{"formula": "AlN(0001) surface terminated by NH₂ on three quarters of the top Al and by NH₃ on the remaining quarter", "case": "reaction N-H* + MoCp2H2 → N-MoH2(C5H5)* + CpH (MoCp2H2 = bis(cyclopentadienyl)dihydridomolybdenum), 1.00 nm² cell, gas at 10 Pa", "xc": "transition-state theory on rev-vdW-DF2//r2SCAN+rVV10", "remark": "this method missed its lab check on sticking probabilities; the polar slab has an unscreened field", "Arrhenius activation energy Ea with the adsorbed state as initial state, T = 250 °C [eV]": 3.04, "log10 k_fwd (k_fwd in s⁻¹, adsorbed reactant) at 250 °C": -16.7, "log10 of the reaction probability per impingement at T = 250 °C": -28.9}
{"formula": "TiO₂:Mg (rutile, 1 Mg_Ti + 1 V_O in 12 f.u.)", "case": "lowest arrangement found, stress-free, space group Pm, the ideal rutile cell's axes a ≤ b", "xc": "PBEsol", "remark": "the same calculation in r2SCAN+rVV10 missed its lab check; the cell is polar, so this may be a frozen ferroelectric's response; undoped rutile TiO2 comes out much too soft", "frequency of the a-polarised soft phonon [cm⁻¹]": 86, "soft-mode frequency along the b axis [cm⁻¹]": 86, "soft phonon frequency for polarization along c [cm⁻¹]": 36, "fraction of the a-axis ionic permittivity due to the soft mode": 0.10, "soft-mode fraction of the ionic dielectric constant along b": 0.10, "fraction of the c-axis ionic permittivity due to the soft mode": 0.41}
{"formula": "SiN:H (amorphous, H content 20 at.%, model Si₄₄N₆₂H₂₆)", "case": "reaction Si-N + H2 → Si-H + H-N of one molecule with one Si-N bond, at one 1.78 Å bond picked for a low product, with the attacked Si bonded to 4 N, and the leaving N to 3 Si at angles of 124° and 124° to the bond", "xc": "transition-state theory on r2SCAN+rVV10", "remark": "not checked against measurements; the glass is a bond-switching model; other bonds change too; no tunnelling or back reaction", "log10 of the pre-exponential factor in s⁻¹ at 25 °C, including the zero-point contribution": 12.2, "log10 rate coefficient (s⁻¹, molecule already at the bond, 400 °C)": 2.9, "log10 of the reaction rate per bond in s⁻¹ at 400 °C, in equilibrium with the gas at 1 bar": -3.6, "log10 of the pre-exponential factor in s⁻¹ at 400 °C, including the zero-point contribution": 12.1, "log10 rate coefficient (s⁻¹, molecule already at the bond, 900 °C)": 6.6, "log10 of the reaction rate per bond in s⁻¹ at 900 °C, in equilibrium with the gas at 1 bar": 0.7}
{"formula": "lone lead atom on a free-standing one-layer 1T-ZrS₂ membrane with two S vacancies, one in each face and as near each other as possible", "xc": "r2SCAN+rVV10", "remark": "this method missed its lab check; the empty opening is metastable", "−ΔE_ads at the most stable site, relative to the free atom [eV]": 2.79, "E_f at the lowest-energy site (μ_Pb = bulk Pb) [eV]": 0.32, "energy at the most stable site relative to an adatom on the pristine sheet [eV]": -0.46}
{"formula": "amorphous phase of In-Ga-Zn-O with 2:1:1 cation stoichiometry", "case": "O atom (of a hydroxyl; neighbours Zn at 2.05 Å (which has 5 O), Zn at 2.11 Å (5 O), In at 2.23 Å (5 O); H at 0.976 Å; 0.98 Å from the defect) at interstitial H (charge -1; as a hydroxyl; nearest metals Zn at 2.5 Å, Zn at 2.6 Å, Ga at 2.7 Å, In at 2.8 Å and Ga at 3.0 Å)", "xc": "r2SCAN ΔSCF", "remark": "a learned potential made the glass; the structure isn't a minimum in HSE06; metals trap two of the electrons, and in HSE06 such forms are almost never as stable as charge +1; includes a lasting rearrangement of the glass; without the cell's charged background, about 0.2 eV higher per unit of positive charge", "ΔBE(O 1s) relative to the O mean in the defect-free film [eV]": 0.97}
{"formula": "Si(100)-(2×1), with one H on each dimer atom", "case": "band of the rock of CH3 bonded to C (mixed with the C-C stretch of CH2 bonded to C and Si; wag of CH2 bonded to C and Si; the highest in wavenumber of 3 such; one mode per cell) at the reacting site after the step Si-H* + Si(nPr)Cl3 → Si-Si(nPr)Cl2* + HCl, 1.2 nm² cell", "xc": "rev-vdW-DF2", "remark": "the product may have lower forms", "vibrational frequency in the harmonic approximation [cm⁻¹]": 1050}
{"formula": "amorphous InGaZnO₄", "case": "O atom (bonded to 2 In and 1 Zn; 3.81 Å from the defect) at interstitial H (charge +1; as a hydroxyl; nearest metals Ga at 2.4 Å, In at 2.5 Å, In at 2.7 Å, In at 2.9 Å and In at 3.0 Å)", "xc": "LAK on r2SCAN geometries", "remark": "such values missed their lab check; a learned potential made the glass", "¹⁷O C_Q [MHz]": 4.57}
{"formula": "reaction H2* + O* → OH* + H* on Mo/N-terminated β-Mo2N(001)", "xc": "rev-vdW-DF2", "breaking H–H bond length in the transition state [Å]": 0.94, "forming H-O bond distance at the TS [Å]": 1.40, "abs(ν_imag) at the TS, rigid slab [cm⁻¹]": 898, "net QTAIM charge on the adsorbate in the transition state [e]": -1.03, "zero-point vibrational energy correction to the forward reaction barrier [eV]": -0.04}